Within DFT-r2SCAN, the (11-20) PdCuSn2 surface in P-3m1, #164 (d_slab = 4.1 Å) is found to have a mean distance to the nearest neighbour of 2.629 Å, a distance between the film's outermost nuclei of 2.873 Å and a shortest distance between two atoms of 2.618 Å.

Within DFT-PBEsol, the (010) surface of PtAg in Pmmn (4.7 Å film) is found to have a mean distance to the nearest neighbour of 2.710 Å, a distance between the film's outermost nuclei of 2.545 Å and a shortest distance between two atoms of 2.645 Å.

the (100) Ir8Rh surface in I4/mmm, #139 (d_slab = 4.1 Å) was studied in DFT-r2SCAN, where its mean distance to the nearest neighbour equals 2.537 Å, its distance between the film's outermost nuclei equals 2.494 Å and its shortest distance between two atoms equals 2.472 Å.

The (001) surface of Sc2TiNbGe2 in P-4m2 (14.6 Å film) was studied in DFT-r2SCAN, where its mean distance to the nearest neighbour equals 2.782 Å, its distance between the film's outermost nuclei equals 12.23 Å and its shortest distance between two atoms equals 2.761 Å.

Within DFT-r2SCAN, the (001) HfTi4C2N3 surface in C2/m, #12 (d_slab = 4.8 Å) is found to have a mean distance to the nearest neighbour of 1.998 Å, a distance between the film's outermost nuclei of 3.961 Å and a shortest distance between two atoms of 1.929 Å.

Within DFT-r2SCAN, the (10-10) SrPt2Ge surface in P6_3/mmc, #194 (d_slab = 11.3 Å) is found to have a mean distance to the nearest neighbour of 2.667 Å, a distance between the film's outermost nuclei of 9.875 Å and a shortest distance between two atoms of 2.482 Å.

Within DFT-PBEsol, the (010) surface of YbFeGe in C2/m (8.2 Å film) is found to have a mean distance to the nearest neighbour of 2.469 Å, a distance between the film's outermost nuclei of 6.215 Å and a shortest distance between two atoms of 2.180 Å.

the (001) Rh2In5 surface in C2/m, #12 (d_slab = 14.3 Å) was studied in DFT-r2SCAN, where its mean distance to the nearest neighbour equals 2.726 Å, its distance between the film's outermost nuclei equals 13.50 Å and its shortest distance between two atoms equals 2.656 Å.